* WV$_3$ (space group Fm$\bar{3}$m, no. 225), point defect v$_\text{V}$ (q = 0) (next to 8 V), W-rich case, periodic cell with 32 atoms: r2SCAN+SOC energy of formation 3.1 eV
* Ba2CaSnTe4 (space group P2/m), neutral Te vacancy (next to 3 Ba, 2 Ca and 1 Sn), 32-atom cell, from the pure elements: SOGGA (remark: doubtful: it includes the strain energy of another functional's geometry) energy of formation 3.5 eV
* InHf$_2$N (space group R3m, no. 160), point defect V$_\text{Hf}$ (q = 0) (site 2 of 2), pure-element reservoirs, 28-atom supercell: GGA-PBEsol energy of formation 2.8 eV
* CuNbSe$_2$ (space group P6$_3$mc, no. 186), point defect V$_\text{Nb}$ (q = 0), pure-element reservoirs, 32-atom supercell: optB88-vdW (remark: doubtful: it includes the strain energy of another functional's geometry) energy of formation 2.7 eV
* CrW$_3$CN$_3$ (space group P3m1, no. 156), point defect Cr$_\text{W}$ (q = 0) (site 2 of 3), pure-element reservoirs, 32-atom supercell: PET-OMat-S (machine-learned potential) energy of formation -0.3 eV
* Al$_3$Ga$_4$ZnSr$_2$ (space group P$\bar{4}$m2, no. 115), point defect V$_\text{Ga}$ (q = 0) (site 3 of 3), pure-element reservoirs, 30-atom supercell: HSE (remark: doubtful: it includes the strain energy of another functional's geometry) energy of formation 1.7 eV
* IrAg2Zn5 (space group C2/m), neutral Ir vacancy, 32-atom cell, from the pure elements: HSE (remark: doubtful: it includes the strain energy of another functional's geometry) energy of formation 1.2 eV
* In$_8$CoCa$_2$ (space group P4/mmm, no. 123), point defect V$_\text{In}$ (q = 0) (site 1 of 3), pure-element reservoirs, 33-atom supercell: r²SCAN (remark: doubtful) energy of formation 0.8 eV
* Ba2IrO6 (space group P63mc), neutral Ir vacancy, 54-atom cell, from the pure elements: BLYP (remark: doubtful: it includes the strain energy of another functional's geometry) energy of formation 10.1 eV
* Al$_2$W$_3$NbN$_6$ (space group P1, no. 1), point defect C$_\text{i}$ (q = 0), pure-element reservoirs, 36-atom supercell: HSE (remark: doubtful: it includes the strain energy of another functional's geometry) energy of formation 0.9 eV
* SnCuNi$_2$ (space group P4/mmm, no. 123), point defect Cu$_\text{Sn}$ (q = 0), pure-element reservoirs, 32-atom supercell: PET-OMat-S (machine-learned potential) energy of formation 0.6 eV
* Zn$_3$MgS$_2$Te$_2$ (space group P3m1, no. 156), point defect V$_\text{Te}$ (q = 0) (site 1 of 4), pure-element reservoirs, 48-atom supercell: HSE (remark: doubtful: it includes the strain energy of another functional's geometry) energy of formation 3.1 eV
* Bi$_4$ZnMgCa$_2$ (space group I$\bar{4}$m2, no. 119), point defect Zn$_\text{Bi}$ (q = 0) (4-fold site), pure-element reservoirs, 32-atom supercell: r2SCAN+rVV10 energy of formation 1.9 eV
* Pt$_2$Mo (space group Cmcm, no. 63), point defect O$_\text{i}$ (q = 0), Pt-rich case, periodic cell with 36 atoms: optB86b-vdW (remark: doubtful: it includes the strain energy of another functional's geometry) energy of formation 1.2 eV
* Li$_2$KF$_3$ (space group I4/mmm, no. 139), point defect V$_\text{F}$ (q = 0) (4-fold site), pure-element reservoirs, 54-atom supercell: r2SCAN+D3(BJ) energy of formation 7.2 eV
* FeRbO$_6$I (space group P312, no. 149), point defect O$_\text{i}$ (q = 0), pure-element reservoirs, 27-atom supercell: r²SCAN energy of formation 3.0 eV
* CsB3H8 (space group Cmcm), neutral H interstitial, 72-atom cell, from the pure elements: LDA (remark: doubtful: it includes the strain energy of another functional's geometry) energy of formation 2.1 eV
* WNb$_3$S$_8$ (space group Cm, no. 8), point defect V$_\text{S}$ (q = 0) (site 7 of 8), pure-element reservoirs, 36-atom supercell: rVV10 energy of formation 2.5 eV
* LaAcCs$_2$S$_4$ (space group P2/m, no. 10), point defect La$_\text{Ac}$ (q = 0), pure-element reservoirs, 32-atom supercell: r²SCAN energy of formation 0.0 eV
* Ga$_4$P$_3$As (space group P222$_1$, no. 17), point defect P$_\text{As}$ (q = 0), pure-element reservoirs, 32-atom supercell: GGA-PBEsol energy of formation -0.2 eV
* Si$_2$CGe (space group Cm, no. 8), point defect V$_\text{Si}$ (q = 0) (site 3 of 8), pure-element reservoirs, 48-atom supercell: r²SCAN energy of formation -1.4 eV
* Rh$_7$Ru$_5$ (space group P2/m, no. 10), point defect He$_\text{i}$ (q = 0), Ru-rich case, periodic cell with 24 atoms: TM (remark: doubtful: it includes the strain energy of another functional's geometry) energy of formation 5.2 eV
* GaInPAs (space group P2, no. 3), point defect V$_\text{P}$ (q = 0) (site 1 of 2), pure-element reservoirs, 24-atom supercell: PET-OMat-S (machine-learned potential) energy of formation 2.1 eV
* TiTa2AlC2 (space group P63/mmc), neutral C vacancy, 48-atom cell, from the pure elements: MACE-MPA-0 (machine-learned potential) energy of formation 2.2 eV
* SnAl$_4$Y (space group F$\bar{4}$3m, no. 216), point defect V$_\text{Sn}$ (q = 0), pure-element reservoirs, 48-atom supercell: GGA-PBEsol energy of formation 1.4 eV
* Ni$_2$Ti$_2$HfSi$_3$ (space group Pm, no. 6), point defect Hf$_\text{Ni}$ (q = 0) (3-fold site), pure-element reservoirs, 32-atom supercell: r²SCAN energy of formation 1.1 eV
* Mo$_3$TiZr$_2$N$_6$ (space group P312, no. 149), point defect Ti$_\text{Mo}$ (q = 0) (site 1 of 3), pure-element reservoirs, 36-atom supercell: HSE (remark: doubtful: it includes the strain energy of another functional's geometry) energy of formation -2.6 eV
* Mg2WRh3 (space group P4/mmm), neutral W-on-Mg antisite, 24-atom cell, from the pure elements: optB86b-vdW (remark: doubtful: it includes the strain energy of another functional's geometry) energy of formation 0.5 eV
* AgS2 (space group P2/c), neutral S vacancy (site 2 of 2), 24-atom cell, S-rich: r²SCAN energy of formation 1.2 eV
* Bi4Sb2SeTe8, neutral Bi vacancy (next to 2 Se and 4 Te) in a sheet, 30-atom cell, from the pure elements: PBEsol+D3(BJ) (remark: doubtful: it includes the strain energy of another functional's geometry) energy of formation 2.2 eV
* OsNbSb (space group F$\bar{4}$3m, no. 216), point defect Os$_\text{i}$ (q = 0), pure-element reservoirs, 24-atom supercell: r²SCAN (remark: doubtful) energy of formation 3.3 eV
* Hf2PdAl3 (space group P63/mmc), neutral Hf vacancy, 36-atom cell, from the pure elements: HSE (remark: doubtful: it includes the strain energy of another functional's geometry) energy of formation 2.5 eV